Calculated properties

r2SCAN with independent particles and HSE06's gap, where absorption reaches 1 per μm predicts that Ca$_{2}$AgO$_{3}$ (No. 2) (remark: by direct transitions alone, 0.08 eV above the indirect gap) has a photon energy at which absorption reaches 1 per μm of 1.32 eV.
r2SCAN with independent particles and HSE06's gap, where absorption reaches 1 per μm gives Tl4CdNb2O8 (P-4) (remark: by direct transitions alone, 0.23 eV above the indirect gap) a photon energy at which absorption reaches 1 per μm of 2.96 eV.
r2SCAN+U with independent particles and r2SCAN+U's gap, where absorption reaches 1 per μm predicts that Ba$_{2}$NdFeO$_{6}$ (No. 225) (remark: 0.34 eV above the gap) has a photon energy at which absorption reaches 1 per μm of 1.32 eV.
r2SCAN with independent particles and HSE06's gap, where absorption reaches 1 per μm gives MoO2Cl2 (R32) (remark: by direct transitions alone, 0.12 eV above the indirect gap) a photon energy at which absorption reaches 1 per μm of 3.56 eV.
r2SCAN with independent particles and HSE06's gap, where absorption reaches 1 per μm gives Ta$_{2}$O$_{3}$Cl$_{3}$ (No. 65) (gap: HSE06, wavelength: 605, thickness: 500) (remark: by direct transitions alone, 2.59 eV above the indirect gap) a photon energy at which absorption reaches 1 per μm of 3.35 eV.
r2SCAN+rVV10 with independent particles and HSE06's gap, where absorption reaches 1 per μm gives Li$_{2}$NbVS$_{4}$ (No. 51) (remark: by direct transitions alone, 0.28 eV above the indirect gap) a photon energy at which absorption reaches 1 per μm of 1.49 eV.
r2SCAN+rVV10 with independent particles and HSE06's gap, where absorption reaches 1 per μm predicts that VO$_{2}$Cl (No. 62) (gap: HSE06, wavelength: 589, thickness: 500) (remark: by direct transitions alone, 0.10 eV above the indirect gap) has a photon energy at which absorption reaches 1 per μm of 3.48 eV.
r2SCAN+U with independent particles and r2SCAN+U's gap, where absorption reaches 1 per μm predicts that TiVO$_{3}$ (No. 161) (remark: by direct transitions alone, 0.33 eV above the indirect gap) has a photon energy at which absorption reaches 1 per μm of 1.12 eV.
r2SCAN with independent particles and HSE06's gap, where absorption reaches 1 per μm predicts that Al5Nb3O12 (P-3c1) (gap: HSE06, wavelength: 589, thickness: 500) (remark: by direct transitions alone, 0.10 eV above the indirect gap) has a photon energy at which absorption reaches 1 per μm of 2.66 eV.
r2SCAN with independent particles and HSE06's gap, where absorption reaches 1 per μm predicts that orthorhombic CaHfO3 (Pnma) has a photon energy at which absorption reaches 1 per μm of 6.28 eV.
r2SCAN+U with independent particles and r2SCAN+U's gap, where absorption reaches 1 per μm predicts that post-perovskite Fe$_{2}$O$_{3}$ (No. 63) (remark: by direct transitions alone, 0.47 eV above the indirect gap) has a photon energy at which absorption reaches 1 per μm of 2.03 eV.
r2SCAN with independent particles and B3LYP's gap, where absorption reaches 1 per μm predicts that Li2ZnAl2(CN2)5 (C222) (gap: own, wavelength: 266, thickness: 500) (remark: 0.84 eV above the gap) has a photon energy at which absorption reaches 1 per μm of 6.23 eV.
r2SCAN+U with independent particles and r2SCAN+U's gap, where absorption reaches 1 per μm gives BaCuO$_{2}$ (No. 63) (remark: by direct transitions alone, 0.07 eV above the indirect gap) a photon energy at which absorption reaches 1 per μm of 1.67 eV.
r2SCAN with independent particles and HSE06's gap, where absorption reaches 1 per μm predicts that Zn3SnGeTe5 (R3m) (remark: by direct transitions alone, 0.14 eV above the indirect gap) has a photon energy at which absorption reaches 1 per μm of 1.24 eV.
r2SCAN with independent particles and HSE06's gap, where absorption reaches 1 per μm gives KInBr$_{2}$ (No. 63) (remark: by direct transitions alone, 0.14 eV above the indirect gap) a photon energy at which absorption reaches 1 per μm of 2.07 eV.
r2SCAN with independent particles and HSE06's gap, where absorption reaches 1 per μm gives RbKCdSn (No. 59) (gap: HSE06, wavelength: 589, thickness: 30) (remark: 0.31 eV above the gap) a photon energy at which absorption reaches 1 per μm of 0.70 eV.
r2SCAN with independent particles and HSE06's gap, where absorption reaches 1 per μm gives Ba$_{4}$Mg$_{2}$B$_{3}$C$_{9}$O$_{15}$N$_{9}$ (No. 146) (gap: HSE06, wavelength: 589, thickness: 500) a photon energy at which absorption reaches 1 per μm of 5.86 eV.
r2SCAN with independent particles and G0W0's gap, where absorption reaches 1 per μm gives AlSbO4 (P2/c) a photon energy at which absorption reaches 1 per μm of 5.33 eV.
r2SCAN with independent particles and HSE06's gap, where absorption reaches 1 per μm gives Bi$_{12}$TiO$_{20}$ (No. 197) (remark: by direct transitions alone, 0.40 eV above the indirect gap) a photon energy at which absorption reaches 1 per μm of 4.04 eV.
r2SCAN with independent particles and r2SCANh's gap, where absorption reaches 1 per μm gives chalcopyrite ZnGeAs$_{2}$ (gap: own, wavelength: 589, thickness: 500) a photon energy at which absorption reaches 1 per μm of 1.25 eV.
r2SCAN+U with independent particles and HSE06's gap, where absorption reaches 1 per μm gives LuMgFeO4 (R3m) (gap: HSE06, wavelength: 193, thickness: 500) a photon energy at which absorption reaches 1 per μm of 3.03 eV.
r2SCAN+rVV10 with independent particles and HSE06's gap, where absorption reaches 1 per μm gives PtSnSe (No. 198) (gap: HSE06, wavelength: 589, thickness: 500) (remark: by direct transitions alone, 0.33 eV above the indirect gap) a photon energy at which absorption reaches 1 per μm of 1.12 eV.
r2SCAN with independent particles and HSE06's gap, where absorption reaches 1 per μm predicts that LuBO$_{3}$ (No. 190) (gap: HSE06, wavelength: 589, thickness: 500) (remark: 0.92 eV above the gap) has a photon energy at which absorption reaches 1 per μm of 6.71 eV.
an independent-particle absorption spectrum (r2SCAN+rVV10, shifted to HSE06's gap) gives K$_{2}$Se$_{5}$ (No. 63) (remark: 0.41 eV above the gap) a photon energy at which absorption reaches 1 per μm of 1.56 eV.
r2SCAN with independent particles and HSE06's gap, where absorption reaches 1 per μm predicts that Na$_{2}$LaTcO$_{6}$ (No. 4) (remark: by direct transitions alone, 0.11 eV above the indirect gap) has a photon energy at which absorption reaches 1 per μm of 2.68 eV.
an independent-particle absorption spectrum (r2SCAN, shifted to HSE06's gap) predicts that RaSc$_{2}$O$_{4}$ (No. 62) (remark: 0.80 eV above the gap) has a photon energy at which absorption reaches 1 per μm of 5.41 eV.
r2SCAN with independent particles and HSE06's gap, where absorption reaches 1 per μm predicts that SrCa(O$_{2}$)$_{2}$ (No. 12) (gap: HSE06, wavelength: 589, thickness: 500) has a photon energy at which absorption reaches 1 per μm of 5.05 eV.
r2SCAN with independent particles and HSE06's gap, where absorption reaches 1 per μm gives 2H epsilon-GaSe (remark: by direct transitions alone, 0.33 eV above the indirect gap) a photon energy at which absorption reaches 1 per μm of 2.01 eV.
r2SCAN+U with independent particles and r2SCAN+U's gap, where absorption reaches 1 per μm predicts that orthorhombic SrCuO$_{2}$ (remark: by direct transitions alone, 0.06 eV above the indirect gap) has a photon energy at which absorption reaches 1 per μm of 1.87 eV.
r2SCAN with independent particles and HSE06's gap, where absorption reaches 1 per μm gives In$_{2}$GaSiS$_{3}$ (No. 164) (remark: 0.43 eV above the gap) a photon energy at which absorption reaches 1 per μm of 1.83 eV.
r2SCAN+U with independent particles and r2SCAN+U's gap, where absorption reaches 1 per μm gives La5Mo2O12 (C2) (remark: by direct transitions alone, 0.11 eV above the indirect gap) a photon energy at which absorption reaches 1 per μm of 1.52 eV.
r2SCAN with independent particles and HSE06's gap, where absorption reaches 1 per μm predicts that rutile TiO$_{2}$ (No. 136) (remark: 0.51 eV above the gap) has a photon energy at which absorption reaches 1 per μm of 3.89 eV.